According to PBEsol, sodium silver mercury oxide (NaAgHgO2) (space group I4mm) (remark: doubtful) has a minimum first-shell coordination distance d_min of Hg of 1.998 Å and a distance from Hg to its farthest first-shell neighbor of 2.050 Å. At the PBE level, beryllium cadmium mercury telluride (BeCd2HgTe4) (space group Pm) shows a minimum first-shell coordination distance d_min of Hg of 2.849 Å and a distance from Hg to its farthest first-shell neighbor of 2.872 Å. According to PBEsol, beryllium mercury zinc telluride (BeHgZn2Te4) (space group Pm) has a minimum first-shell coordination distance d_min of Hg of 2.762 Å and a distance from Hg to its farthest first-shell neighbor of 2.769 Å. According to r2SCAN, HgZn3S2Se2 (space group Cm) has a minimum first-shell coordination distance d_min of Hg of 2.520 Å and a distance from Hg to its farthest first-shell neighbor of 2.631 Å. At the LDA level, Cd3Hg2S2Te3 (space group Cm) shows a minimum first-shell coordination distance d_min of Hg of 2.538 Å and a distance from Hg to its farthest first-shell neighbor of 2.785 Å. At the PBE level, MgHg3S3Se (space group Pm) shows a minimum first-shell coordination distance d_min of Hg of 2.582 Å and a distance from Hg to its farthest first-shell neighbor of 2.677 Å. At the LDA level, Hg3Zn5S8 (space group Pm) shows a minimum first-shell coordination distance d_min of Hg of 2.487 Å and a distance from Hg to its farthest first-shell neighbor of 2.510 Å. At the PBEsol level, Hg2P3Cl (space group C2/c) shows a minimum first-shell coordination distance d_min of Hg of 2.456 Å and a distance from Hg to its farthest first-shell neighbor of 2.466 Å. According to PBEsol, edgarbaileyite (Hg6Si2O7) has a minimum first-shell coordination distance d_min of Hg of 2.149 Å and a distance from Hg to its farthest first-shell neighbor of 2.158 Å.